DFT results

| crystal | symmetry | system | functional | remark | theoretical VBM–CBM gap [eV] | experiment |
|---|---|---|---|---|---|---|
| Ti2Ni2Ga | P4/mbm | - | r²SCAN+rVV10 | - | 0.00 | - |
| MoSi₂O₆ (001) surface | C2/c, #15 | 7.3 Å slab | DFT-HSE06 | - | 1.08 | - |
| TaAl | P63/mmc | (10-10) surface, 12.6 Å film | HISS | - | 0.00 | bulk TaAl (phase not stated): band gap 0 eV (metallic, no gap) |
| W₂S₃Se | P2/m, #10 | - | HSE06+D3(BJ) | - | 1.47 | - |
| ScGaAlInN₄ | Pm, #6 | - | GW (G0W0@PBEsol) | - | 2.84 | - |
| SrCuGe (strontium copper germanide) | P6₃/mmc, #194 | (112̄0)-oriented surface, 8.3 Å slab | DFT-HSE06 | - | 0.00 | - |
| Ga4AlAs4Sb | R3m | - | DFT-HSE06 | - | 0.45 | - |
| Ca-Tl compound CaTl₃ | Pm3̄m, #221 | (111)-oriented surface, 16.5 Å slab | DFT-r2SCAN | - | 0.00 | bulk CaTl3 (Pm-3m): band gap 0 eV (a metal, no gap) |
| Ti-Zn-Al compound Ti₂ZnAl₃ | Cmmm, #65 | (100)-oriented surface, 5.8 Å slab | HSE12s | - | 0.00 | - |
| GaAl3N2P2 | P3m1 | (11-20) surface, 7.0 Å film | DFT-HSE06 | - | 2.33 | - |
| Nb-Rh compound NbRh₈ | I4/mmm, #139 | - | DFT (LDA) | - | 0.00 | - |
| IrCoGe₂ (iridium cobalt germanide) | Fm3̄m, #225 | (110)-oriented surface, 6.3 Å slab | DFT-PBEsol | - | 0.00 | - |
| Co₅GeSi₄ (110) surface | P4/m, #83 | 13.6 Å slab | r²SCAN+rVV10 | - | 0.00 | - |
| K₂MgH₄ (potassium magnesium hydride) | I4/mmm, #139 | (001)-oriented surface, 13.4 Å slab | DFT-HSE06 | - | 3.51 | - |
| Y₄Al₂O (yttrium aluminum oxide) | - | slab cut parallel to the (100) plane, thickness ≈ 11 Å, indices referred to the ordered cell, In substituted for the outermost Y | DFT-r2SCAN | - | 0.00 | - |
| TiWO5 | Cm | - | DFT-HSE06 | - | 2.77 | - |
| Ba3Pb5 | Cmcm | (110) surface, 14.0 Å film | SG4 | - | 0.00 | - |
| NaHS | R3m | (11-20) surface, 19.9 Å film | DFT-r2SCAN | - | 3.87 | - |
| WTi₂VC₄ (tungsten titanium vanadium carbide) | - | slab cut parallel to the (112̄0) plane, ~8 Å thick, outermost Ti replaced by Nb | DFT (LDA) | - | 0.00 | - |
| Sb16Te5Se | P2/m | - | DFT-HSE06 | - | 0.00 | - |
| Hf₃PtSe₈ (hafnium platinum selenide) | C2/m, #12 | two-dimensional structure, thickness 1 layer | r²SCAN+D3(BJ)-ATM | - | 0.87 | - |
| CdSn₄Te₅ (cadmium tin telluride) | I4, #79 | (110)-oriented surface, 13.9 Å slab | DFT-HSE06 | doubtful | 0.34 | - |
| NaMoO₃F (010) surface | P2₁/m, #11 | 3.7 Å slab | HSE06@PBE | - | 5.71 | - |
| FeCoN₂ (iron cobalt nitride) | P4̄m2, #115 | - | DFT-r2SCAN | - | 0.00 | - |